Calculated properties

With r2SCAN, we obtain for MgZrRuPt (F-43m) a real part ε<sub>1</sub> of the complex permittivity for 633 nm light of 2.9 and an imaginary part of the dielectric function at 633 nm of 17.
Calculations on ScAu<sub>6</sub>Zn<sub>6</sub> (Immm) with r2SCAN yield a real part ε<sub>1</sub> of the complex permittivity for 633 nm light of -13 and an imaginary part of the dielectric function at 633 nm of 20.
With r2SCAN, we obtain for CrNi<sub>7</sub> (P4/mmm) a real part ε<sub>1</sub> of the complex permittivity for 633 nm light of -17 and an imaginary part of the dielectric function at 633 nm of 33.
Calculations on Pd2CuAu (P4/mmm) with r2SCAN yield a real part ε<sub>1</sub> of the complex permittivity for 633 nm light of -9.1 and an imaginary part of the dielectric function at 633 nm of 17.
Calculations on Mg<sub>4</sub>Pd<sub>3</sub>Zn (P4/mmm) with r2SCAN yield a real part ε<sub>1</sub> of the complex permittivity for 633 nm light of -14 and an imaginary part of the dielectric function at 633 nm of 11.
With r2SCAN, we obtain for Y<sub>4</sub>RhAu<sub>3</sub> (P4/mmm) a real part ε<sub>1</sub> of the complex permittivity for 633 nm light of -4.3 and an imaginary part of the dielectric function at 633 nm of 6.4.
With r2SCAN, we obtain for ScAu<sub>2</sub>Zn<sub>2</sub> (P2<sub>1</sub>/m) a real part ε<sub>1</sub> of the complex permittivity for 633 nm light of -9.3 and an imaginary part of the dielectric function at 633 nm of 22.
With r2SCAN, we obtain for Ca2Pt3In (R-3m) a real part ε<sub>1</sub> of the complex permittivity for 633 nm light of -9.3 and an imaginary part of the dielectric function at 633 nm of 16.
With r2SCAN, we obtain for Sc2RuPdC (P4/mmm) a real part ε<sub>1</sub> of the complex permittivity for 633 nm light of -2.9 and an imaginary part of the dielectric function at 633 nm of 9.9.
Calculations on Ca<sub>2</sub>Au<sub>3</sub>Zn<sub>5</sub> (P-4m2) with r2SCAN yield a real part ε<sub>1</sub> of the complex permittivity for 633 nm light of -16 and an imaginary part of the dielectric function at 633 nm of 16.
With r2SCAN, we obtain for Ca<sub>2</sub>Rh<sub>4</sub>Sb<sub>3</sub>As (P-4m2) a real part ε<sub>1</sub> of the complex permittivity for 633 nm light of -3.9 and an imaginary part of the dielectric function at 633 nm of 9.8.
With r2SCAN, we obtain for ScNiRhPt (Pmmm) a real part ε<sub>1</sub> of the complex permittivity for 633 nm light of 4.0 and an imaginary part of the dielectric function at 633 nm of 22.